According to HSE06, MgCd2ZnSe4 in I-4 has a calculated least direct gap of 2.23 eV and a calculated band gap with spin-orbit coupling of 2.10 eV. According to HSE06, Lu2O2(O2) in C2/m has a calculated least direct gap of 5.96 eV and a calculated band gap with spin-orbit coupling of 5.90 eV. According to r²SCAN+U, Na₄ZnO₃ in #9 has a calculated least direct gap of 1.77 eV. According to r²SCANh, Sm2Zr2O7 in Fd-3m (remark: 4f levels left out) has a calculated least direct gap of 4.72 eV.